Computed values

- hafnium zirconium niobium nitride (Hf2Zr2NbN5) [No. 139], pressurized to 5 GPa: GGA-PBE a-axis length 3.184 Å, lattice parameter c 22.64 Å, mass per unit volume 10.16 g/cm³, ⟨d_NN⟩ 2.233 Å, shortest center-to-vertex distance in the Nb coordination polyhedron 2.251 Å, largest Nb–ligand distance in the first coordination shell 2.261 Å
- BiSbSeTe2, sheet, +1.5% uniaxial strain in its plane, at right angles to a shortest lattice vector: PET-OMat-S (machine-learned potential) strain energy E_s 1.086 meV/atom, σ_2D (uniaxial, tensile positive) 0.726 N/m
- TiTaSiGe [Pmm2]: GGA-PBEsol density of states N(E) averaged over approximately E_F ± 0.2 eV 0.501 states/eV per atom
- Mn2ZrTiO6 [R3]: SevenNet-l3i5 (machine-learned potential) volume per atom 12.0 A^3/atom
- Bi3SbSe6, 2D sheet, uniaxial strain ε_yy = -1%, y in-plane and ⊥ shortest lattice vector: PBE0@PBE theoretical E_g^dir 2.142 eV
- 10H-zinc(II) sulfide [No. 186], +2% equibiaxial strain in (10-10): PBE+D3 theoretical bandgap 1.77 eV [lab value: unstrained ZnS (β, F-43m): band gap = 3.6 eV (0 K)]
- calcium boride [No. 221], uniaxial [001] strain of -2.25%, laterally clamped: MACE-MPA-0+D3(BJ) (machine-learned potential) strain energy E_s 5.908 meV/atom, σ (uniaxial, tension positive) -8.757 GPa
- indium(II) telluride, 2D sheet, +1% in-plane biaxial strain: PET-OMAD-S (machine-learned potential) (remark: without LO-TO splitting) maximum zone-center phonon frequency (no LO-TO splitting) 197 cm^-1